* COOH adsorbed on Ir(111) already carrying 7.8 CO adsorbates per square nanometre, supercell area of 1.03 nm²: rev-vdW-DF2 (remark: the layer rearranges into a higher form than its reference, and a lower one may exist) q<sub>Bader</sub>(ads) -0.24 e, work function shift upon adsorption -0.06 eV, ω<sub>max</sub> of the adsorbate (harmonic) 3546 cm⁻¹
* (CH<sub>3</sub>)<sub>3</sub>CNH<sub>2</sub> adsorbed on Ru(0001) already carrying 5.9 CH<sub>3</sub> adsorbates per square nanometre, supercell area of 1.02 nm²: rev-vdW-DF2 q<sub>Bader</sub>(ads) 0.09 e, work function shift upon adsorption -0.37 eV, ω<sub>max</sub> of the adsorbate (harmonic) 3430 cm⁻¹
* BH<sub>3</sub> on Cl/Mo(321) at an Cl precoverage of 7.2 atoms/nm², supercell area of 1.11 nm²: rev-vdW-DF2 (remark: the layer rearranges into a higher form than its reference, and a lower one may exist) q<sub>Bader</sub>(ads) -0.78 e, work function shift upon adsorption -0.13 eV, ω<sub>max</sub> of the adsorbate (harmonic) 2069 cm⁻¹